Simulation summary

## low-density amorphous InGaZnO₄ (5.53 g/cm³), O atom (bonded to 2 In and 2 Zn; 3.79 Å from the defect) at interstitial H (charge -1; as a hydroxyl; nearest metals Zn at 2.3 Å, In at 2.6 Å, Zn at 2.9 Å, In at 2.9 Å and Ga at 2.9 Å)
LAK on r2SCAN geometries results
remark: such values missed their lab check; a learned potential made the glass; metals trap two of the electrons, and in HSE06 such forms are almost never as stable as charge +1
quadrupole coupling C_Q of ¹⁷O: 1.69 MHz